{"compound": "Ge₂SnC₂", "space_group": "No. 12", "method": "LDA", "remark": "doubtful: the k-mesh, or the interpolation on it, may be too coarse", "density of states within about 0.2 eV of the Fermi level [states/eV per atom]": 0.244}
{"compound": "W2N3", "space_group": "P63/mmc", "system": "+3.6% uniaxial strain along [0001], other dimensions held", "method": "MS-PBEl", "density of states within about 0.2 eV of the Fermi level [states/eV per atom]": 0.373}
{"compound": "YNiAl₄Sn₂", "space_group": "No. 166", "method": "r²SCAN", "density of states within about 0.2 eV of the Fermi level [states/eV per atom]": 0.202}
{"compound": "CoNiMn₂", "space_group": "No. 187", "method": "r2SCAN+rVV10", "remark": "doubtful: the run may have ended in a false, metastable or unconverged electronic or spin state", "density of states within about 0.2 eV of the Fermi level [states/eV per atom]": 1.362}
{"compound": "GeSi₈C", "space_group": "No. 160", "system": "cell parameters taken from SnSi₈C", "method": "rVV10", "density of states within about 0.2 eV of the Fermi level [states/eV per atom]": 0.048}
{"compound": "FeB-type TiSi", "space_group": "Pnma", "method": "r2SCAN+D3(BJ)-ATM", "density of states within about 0.2 eV of the Fermi level [states/eV per atom]": 0.273}
{"compound": "MgHf2Ni4Al", "space_group": "P-3m1", "system": "+0.5% biaxial strain in the (10-10) plane", "method": "r²SCAN", "density of states within about 0.2 eV of the Fermi level [states/eV per atom]": 0.594, "energy relative to the unstrained cell [meV/atom]": 0.439, "mean in-plane stress, positive in tension [GPa]": 1.119}
{"compound": "Ru₂Co₃Pd₂", "space_group": "No. 12", "system": "cell parameters taken from Fe₂Co₃Pd₂", "method": "r²SCAN", "density of states within about 0.2 eV of the Fermi level [states/eV per atom]": 0.982, "spin polarisation near the Fermi level [%]": -29.34, "largest spin moment on one atom [μB]": 1.981}
{"compound": "V₂MoSe₄Te₂", "space_group": "No. 187", "method": "rev-vdW-DF2", "density of states within about 0.2 eV of the Fermi level [states/eV per atom]": 0.490, "spin polarisation near the Fermi level [%]": -36.56, "largest spin moment on one atom [μB]": 0.856}
{"compound": "RuPt₆Ag₃", "space_group": "No. 156", "system": "cell parameters taken from RuCo₆Ag₃", "method": "GGA-PBEsol", "density of states within about 0.2 eV of the Fermi level [states/eV per atom]": 0.879}
{"compound": "ZrScGa4", "space_group": "P6/mmm", "method": "r2SCAN-L", "density of states within about 0.2 eV of the Fermi level [states/eV per atom]": 0.292}
{"compound": "RaHg₂P₂", "space_group": "No. 164", "method": "r²SCAN", "density of states within about 0.2 eV of the Fermi level [states/eV per atom]": 0.060}
{"compound": "Pt₈Ag", "space_group": "No. 139", "method": "optPBE-vdW", "density of states within about 0.2 eV of the Fermi level [states/eV per atom]": 1.253}
{"compound": "V₇Ru", "space_group": "No. 139", "system": "-4.5% [001] uniaxial strain, lateral dimensions fixed", "method": "HSE", "density of states within about 0.2 eV of the Fermi level [states/eV per atom]": 0.702, "energy relative to the unstrained cell [meV/atom]": 26.04, "uniaxial stress, positive in tension [GPa]": -16.08}
{"compound": "FeNi₅", "space_group": "No. 47", "system": "shear strain of +2.25% between the [001] and [010] directions", "method": "GGA-PBEsol", "density of states within about 0.2 eV of the Fermi level [states/eV per atom]": 1.150, "spin polarisation near the Fermi level [%]": -70.44, "largest spin moment on one atom [μB]": 2.639, "energy relative to the unstrained cell [meV/atom]": 2.520, "shear stress [GPa]": 3.433}
{"compound": "La₂IrGe", "space_group": "No. 11", "method": "rVV10+SOC", "density of states within about 0.2 eV of the Fermi level [states/eV per atom]": 0.871}
{"compound": "Nb₂Mo₂AgCu₃", "space_group": "No. 99", "method": "LDA", "density of states within about 0.2 eV of the Fermi level [states/eV per atom]": 0.798}
{"compound": "Ti₆CSe₂", "space_group": "No. 12", "method": "LDA", "density of states within about 0.2 eV of the Fermi level [states/eV per atom]": 0.744}
{"compound": "La₄PtPS₂", "space_group": "No. 10", "method": "GAM", "density of states within about 0.2 eV of the Fermi level [states/eV per atom]": 0.995}
{"compound": "MoPtCo₆", "space_group": "No. 123", "method": "LDA", "density of states within about 0.2 eV of the Fermi level [states/eV per atom]": 1.378, "spin polarisation near the Fermi level [%]": -14.18, "largest spin moment on one atom [μB]": 1.139}
{"compound": "SrAgO₂", "space_group": "No. 65", "method": "vdW-DF-cx", "density of states within about 0.2 eV of the Fermi level [states/eV per atom]": 0.199}
{"compound": "Ca₃NbAu₄", "space_group": "No. 123", "method": "mTASK", "density of states within about 0.2 eV of the Fermi level [states/eV per atom]": 0.706}
{"compound": "LuFe₂O₄", "space_group": "No. 166", "method": "SOGGA11", "density of states within about 0.2 eV of the Fermi level [states/eV per atom]": 0.508, "spin polarisation near the Fermi level [%]": -92.18, "largest spin moment on one atom [μB]": 3.850}
{"compound": "AgCuIn", "space_group": "I4/mmm", "method": "WC", "density of states within about 0.2 eV of the Fermi level [states/eV per atom]": 0.407}